First-principles data

* CdP2H6Br2 (C2/m): r²SCAN+rVV10 computed band gap 3.47 eV
* TaO(AsO4) (P4/n): DD-r²SCANH with spin-orbit coupling computed band gap 6.46 eV